{"compound": "tetragonal IrRuCo₂", "space_group": "#123", "method": "SCAN", "remark": "doubtful: it includes the strain energy of another functional's geometry", "E_form [eV/atom]": 0.14}
{"compound": "hexagonal HfMn₆Ge₆", "space_group": "#191", "method": "DFT-PBE", "remark": "doubtful: it includes the strain energy of another functional's geometry", "E_form [eV/atom]": -0.26}
{"compound": "tetragonal SrPbZr₂O₆", "space_group": "#123", "method": "SCAN", "E_form [eV/atom]": -3.18}
{"compound": "cubic RuAgO₃", "space_group": "#227", "method": "DFT-PBE", "remark": "doubtful: it includes the strain energy of another functional's geometry", "E_form [eV/atom]": -0.57}
{"compound": "TiSSe", "space_group": "P-3m1", "method": "DFT-PBE", "remark": "doubtful: it includes the strain energy of another functional's geometry", "E_form [eV/atom]": -1.11}
{"compound": "tetragonal Pb₂NbTiO₆", "space_group": "#99", "method": "DFT-PBE", "E_form [eV/atom]": -2.12}
{"compound": "ZrRuNiSi2", "space_group": "I-4m2", "method": "PET-OMat-S (machine-learned potential)", "E_form [eV/atom]": -0.77}
{"compound": "In2GaP2As", "space_group": "P3m1", "method": "DFT-PBEsol", "E_form [eV/atom]": -0.24}
{"compound": "rhombohedral InBAsBi", "space_group": "#160", "method": "PET-OMat-S (machine-learned potential)", "remark": "doubtful: it includes the strain energy of another functional's geometry", "E_form [eV/atom]": 0.18}
{"compound": "hexagonal Ca₂H₃PO₆", "space_group": "#189", "method": "PBEsol+D3(BJ)-ATM", "remark": "doubtful: it includes the strain energy of another functional's geometry", "E_form [eV/atom]": -2.06}
{"compound": "hexagonal RuWCN", "space_group": "#187", "method": "DFT-PBE", "remark": "doubtful: it includes the strain energy of another functional's geometry", "E_form [eV/atom]": 0.35}
{"compound": "Ag2PbSnS5", "space_group": "P3m1", "method": "vdW-DF-cx", "E_form [eV/atom]": -0.32}
{"compound": "monoclinic HfZr₃Si₄", "space_group": "#6", "method": "DFT-PBEsol", "remark": "doubtful: it includes the strain energy of another functional's geometry", "E_form [eV/atom]": -0.99}
{"compound": "rhombohedral Cd₃Al₂O₆", "space_group": "#160", "method": "DFT-PBEsol", "E_form [eV/atom]": -1.77}
{"compound": "hexagonal WReTe₄", "space_group": "#187", "method": "DFT (LDA)", "E_form [eV/atom]": 0.04}
{"compound": "TiCrN2", "space_group": "P4/mmm", "method": "DFT-PBE", "E_form [eV/atom]": -1.06}